Simulation summary

formula; space group; case; theory; remark; result
non-crystalline In–Ga–Zn oxide with [In]:[Ga]:[Zn] = 4:1:1; -; "In atom (neighbours O at 2.06, 2.08, 2.09, 2.23 and 2.24 Å; nearest metal Zn at 3.21 Å; 2.33 Å from the defect) at an O vacancy (charge +2; the missing O was bonded to 2 In, 1 Ga and 1 Zn; nearest metals Ga at 2.3 Å, In at 2.3 Å, In at 2.5 Å, Zn at 2.7 Å and In at 3.6 Å)"; HSE06 ΔSCF on r2SCAN geometries; "not checked against measurements; a learned potential made the glass; includes a lasting rearrangement of the glass; without the cell's charged background, about 0.2 eV higher per unit of positive charge"; core-electron binding energy shift ΔCEBE of In 3d from the In mean in the defect-free film 0.07 eV
amorphous InGaZnO4; -; "In atom (neighbours O at 2.10, 2.11, 2.18, 2.20 and 2.20 Å; nearest metal Zn at 3.28 Å), defect-free, quenched sample 1"; r2SCAN ΔSCF; "not checked against measurements; a learned potential made the glass"; core-electron binding energy shift ΔCEBE of In 3d from the In mean in the defect-free film 0.51 eV
non-crystalline In–Ga–Zn oxide with [In]:[Ga]:[Zn] = 5:1:3; -; "In atom (neighbours O at 2.11, 2.20, 2.22, 2.25 and 2.32 Å; H at 1.89 Å; nearest metal In at 3.12 Å; 1.89 Å from the defect) at an O vacancy holding two H (charge +2; as one H on metal and a hydroxyl; the missing O was bonded to 3 In and 1 Zn; nearest metals In at 2.0 Å, In at 2.5 Å, In at 2.6 Å, Zn at 2.6 Å and In at 3.6 Å)"; r2SCAN ΔSCF; "not checked against measurements; a learned potential made the glass; without the cell's charged background, about 0.2 eV higher per unit of positive charge"; core-electron binding energy shift ΔCEBE of In 3d from the In mean in the defect-free film 0.01 eV
amorphous ternary oxide containing indium and gallium in a mole ratio of 3 to 1; -; "In atom (neighbours O at 2.00, 2.01, 2.13, 2.14 and 2.55 Å; nearest metal Ga at 3.24 Å; 3.0 Å from the defect) at an O vacancy (charge +2; the missing O was bonded to 4 In; nearest metals In at 2.3 Å, In at 2.3 Å, In at 2.5 Å, In at 3.0 Å and In at 3.2 Å)"; HSE06 ΔSCF on r2SCAN geometries; "not checked against measurements; a learned potential made the glass; includes a lasting rearrangement of the glass; without the cell's charged background, about 0.2 eV higher per unit of positive charge"; core-electron binding energy shift ΔCEBE of In 3d from the In mean in the defect-free film 0.38 eV
bixbyite In₂O₃; Ia3̄; defect pair of F substituting for O and N substituting for O, charge 0, atom: In with 4 O at 2.11 to 2.26 Å, 1 N at 2.12 Å and 1 F at 2.53 Å, 2.1 Å from the defect; HSE06 ΔSCF on r2SCAN geometries; such values missed their lab check, which had only other elements; "In 3d binding energy shift with respect to the corresponding site in the pristine bulk -0.15 eV; In 3d core-level binding energy shift relative to the average over In sites in the perfect crystal -0.14 eV"
non-crystalline In–Ga–Zn oxide with [In]:[Ga]:[Zn] = 1:3:6; -; "In atom (neighbours O at 2.15, 2.18, 2.18, 2.18, 2.27 and 2.42 Å; nearest metal Zn at 3.14 Å; 2.69 Å from the defect) at interstitial H (charge +1; as a hydroxyl; nearest metals Zn at 2.5 Å, Zn at 2.7 Å, In at 2.7 Å, Zn at 2.7 Å and Ga at 2.8 Å)"; HSE06 ΔSCF on r2SCAN geometries; "not checked against measurements; a learned potential made the glass; includes a lasting rearrangement of the glass; without the cell's charged background, about 0.2 eV higher per unit of positive charge"; core-electron binding energy shift ΔCEBE of In 3d from the In mean in the defect-free film 0.72 eV
non-crystalline In–Ga–Zn oxide with [In]:[Ga]:[Zn] = 3:1:2; -; "In atom (with a share of the trapped electrons; neighbours O at 2.23, 2.25, 2.28 and 2.30 Å; nearest metal Zn at 3.10 Å; 1.66 Å from the defect) at an O vacancy holding one H (charge -1; as H on metal; the missing O was bonded to 3 In and 1 Zn; nearest metals In at 1.7 Å, In at 2.1 Å, In at 2.5 Å, In at 2.7 Å and Zn at 3.7 Å)"; HSE06 ΔSCF on r2SCAN geometries; "not checked against measurements; a learned potential made the glass; it may ionize in a larger cell; metals trap two of the electrons, and in HSE06 such forms are almost never as stable as charge +1; without the cell's charged background, about 0.2 eV higher per unit of positive charge"; core-electron binding energy shift ΔCEBE of In 3d from the In mean in the defect-free film -0.53 eV
non-crystalline In–Ga–Zn oxide with [In]:[Ga]:[Zn] = 2:1:1; -; "In atom (neighbours O at 2.08, 2.15, 2.20, 2.24 and 2.26 Å; H at 1.84 Å; nearest metal Zn at 2.94 Å; 1.84 Å from the defect) at interstitial H (charge -1; as H on metal; nearest metals In at 1.8 Å, Zn at 1.9 Å, Zn at 1.9 Å, Zn at 2.3 Å and Ga at 3.2 Å)"; HSE06 ΔSCF on r2SCAN geometries; "not checked against measurements; a learned potential made the glass; usually not the lowest form at this charge; without the cell's charged background, about 0.2 eV higher per unit of positive charge"; core-electron binding energy shift ΔCEBE of In 3d from the In mean in the defect-free film -0.41 eV
non-crystalline In–Ga–Zn oxide with [In]:[Ga]:[Zn] = 2:1:2; -; "In atom (with a share of the trapped electrons; neighbours O at 2.15, 2.18, 2.19, 2.24 and 2.41 Å; nearest metal Ga at 2.73 Å; 1.94 Å from the defect) at an O vacancy (charge 0; the missing O was bonded to 1 In and 2 Ga; nearest metals Ga at 1.2 Å, In at 1.9 Å, Ga at 2.1 Å, Ga at 3.3 Å and Zn at 3.4 Å)"; r2SCAN ΔSCF; "not checked against measurements; a learned potential made the glass; it may ionize in a larger cell"; core-electron binding energy shift ΔCEBE of In 3d from the In mean in the defect-free film -0.57 eV
amorphous ternary oxide containing indium and zinc in a mole ratio of 2 to 1; -; metal with a share of the trapped electrons at an O vacancy (charge 0); LAK ΔSCF on r2SCAN geometries; "not checked against measurements; a learned potential made the glass; some sites may ionize in a larger cell"; "site-averaged In 3d CLS (7 In sites, site BE minus mean In BE in the defect-free film) -0.35 eV; In 3d BE shift vs. the defect-free film's In mean (lowest of 7 In sites) -1.04 eV; ΔBE(In 3d) relative to the In mean in the defect-free film (max of 7 In sites) 0.02 eV; site-to-site variation (1σ) in the In 3d core-level shift across the 7 sites where the atom in question is In 0.37 eV"
amorphous In-Ga-Zn oxide (In:Ga:Zn = 10:1:1); -; "In atom (neighbours O at 2.08, 2.09, 2.09, 2.16 and 2.23 Å; nearest metal In at 3.14 Å), defect-free, quenched sample 4"; HSE06 ΔSCF on r2SCAN geometries; "not checked against measurements; a learned potential made the glass"; core-electron binding energy shift ΔCEBE of In 3d from the In mean in the defect-free film -0.08 eV
amorphous Al2O3 on amorphous InGaZnO4; -; "In atom (bonded to 6 O at 2.10 to 2.37 Å; 2.9 Å from the defect's centre; 0.6 Å into the amorphous Al2O3 from the interface) at an O vacancy with added N (charge +2; spin moment 1 μB; 2.5 Å into the amorphous Al2O3 from the interface) in a stack"; HSE06 ΔSCF; "atoms' shifts narrowly missed their lab check; one small model of the interface; the mean of any spin-split line; includes a wider rearrangement of the stack; atoms move off their sites"; In 3d binding energy shift with respect to the same atom without the defect 0.78 eV
amorphous ternary oxide containing indium and gallium in a mole ratio of 2 to 1; -; "In atom (neighbours O at 2.07, 2.08, 2.19, 2.20 and 2.24 Å; nearest metal Ga at 3.28 Å; 2.59 Å from the defect) at an O vacancy (charge +2; the missing O was bonded to 2 In and 1 Ga; nearest metals Ga at 1.8 Å, In at 2.5 Å, In at 2.6 Å, In at 2.9 Å and In at 3.4 Å)"; HSE06 ΔSCF on r2SCAN geometries; "not checked against measurements; a learned potential made the glass; includes a lasting rearrangement of the glass; without the cell's charged background, about 0.2 eV higher per unit of positive charge"; core-electron binding energy shift ΔCEBE of In 3d from the In mean in the defect-free film 0.51 eV
non-crystalline In–Ga–Zn oxide with [In]:[Ga]:[Zn] = 1:4:1; -; "In atom (neighbours O at 2.06, 2.11, 2.14, 2.20, 2.28 and 2.62 Å; nearest metal Ga at 3.01 Å), quenched sample no. 2, free of defects"; LAK ΔSCF on r2SCAN geometries; "not checked against measurements; a learned potential made the glass"; core-electron binding energy shift ΔCEBE of In 3d from the In mean in the defect-free film -0.46 eV
non-crystalline In–Ga–Zn oxide with [In]:[Ga]:[Zn] = 1:2:1; -; "In atom (with a share of the trapped electrons; neighbours O at 2.09, 2.10, 2.17 and 2.62 Å; nearest metal In at 2.73 Å; 3.89 Å from the defect) at an O vacancy holding one H (charge -1; as H on metal; the missing O was bonded to 1 Ga and 3 Zn; nearest metals Zn at 1.7 Å, Zn at 1.8 Å, Zn at 2.3 Å, Ga at 2.8 Å and In at 3.5 Å)"; LAK ΔSCF on r2SCAN geometries; "not checked against measurements; a learned potential made the glass; metals trap two of the electrons, and in HSE06 such forms are almost never as stable as charge +1; without the cell's charged background, about 0.2 eV higher per unit of positive charge"; core-electron binding energy shift ΔCEBE of In 3d from the In mean in the defect-free film -0.50 eV
amorphous ternary oxide containing indium and zinc in a mole ratio of 1 to 1; -; "In atom (with a share of the trapped electrons; neighbours O at 2.08, 2.14 and 2.23 Å; nearest metal In at 2.83 Å; 1.76 Å from the defect) at an O vacancy (charge 0; the missing O was bonded to 3 In; nearest metals In at 1.8 Å, In at 1.9 Å, In at 2.7 Å, Zn at 3.0 Å and Zn at 3.3 Å)"; r2SCAN ΔSCF; "not checked against measurements; a learned potential made the glass"; core-electron binding energy shift ΔCEBE of In 3d from the In mean in the defect-free film 0.07 eV
amorphous In-Ga-Zn oxide (In:Ga:Zn = 2:1:3); -; "In atom (with a share of the trapped electrons; neighbours O at 2.02, 2.23, 2.50 and 2.57 Å; H at 2.39 Å; nearest metal Zn at 2.46 Å; 1.86 Å from the defect) at an O vacancy holding one H (charge -1; as H on metal; the missing O was bonded to 1 In, 1 Ga and 2 Zn; nearest metals In at 1.9 Å, Ga at 1.9 Å, Zn at 2.4 Å, Zn at 2.4 Å and Zn at 3.4 Å)"; LAK ΔSCF on r2SCAN geometries; "not checked against measurements; a learned potential made the glass; it may ionize in a larger cell; metals trap two of the electrons, and in HSE06 such forms are almost never as stable as charge +1; without the cell's charged background, about 0.2 eV higher per unit of positive charge"; core-electron binding energy shift ΔCEBE of In 3d from the In mean in the defect-free film -0.11 eV
non-crystalline In–Ga–Zn oxide with [In]:[Ga]:[Zn] = 1:1:4; -; "In atom (neighbours O at 2.09, 2.12, 2.17, 2.19, 2.35 and 2.46 Å; nearest metal Zn at 2.97 Å; 3.96 Å from the defect) at interstitial H (charge +1; as a hydroxyl; nearest metals Zn at 2.4 Å, Ga at 2.5 Å, Zn at 2.7 Å, Zn at 2.7 Å and Zn at 2.7 Å)"; r2SCAN ΔSCF; "not checked against measurements; a learned potential made the glass; includes a lasting rearrangement of the glass; without the cell's charged background, about 0.2 eV higher per unit of positive charge"; core-electron binding energy shift ΔCEBE of In 3d from the In mean in the defect-free film 0.17 eV
non-crystalline In–Ga–Zn oxide with [In]:[Ga]:[Zn] = 4:2:3; -; "In atom (with a share of the trapped electrons; neighbours O at 2.20, 2.21, 2.33, 2.37 and 2.39 Å; nearest metal In at 3.18 Å; 2.86 Å from the defect) at interstitial H (charge -1; as a hydroxyl; nearest metals Zn at 2.5 Å, In at 2.7 Å, In at 2.7 Å, In at 2.9 Å and Ga at 3.1 Å)"; r2SCAN ΔSCF; "not checked against measurements; a learned potential made the glass; it may ionize in a larger cell; metals trap two of the electrons, and in HSE06 such forms are almost never as stable as charge +1; without the cell's charged background, about 0.2 eV higher per unit of positive charge"; core-electron binding energy shift ΔCEBE of In 3d from the In mean in the defect-free film -0.14 eV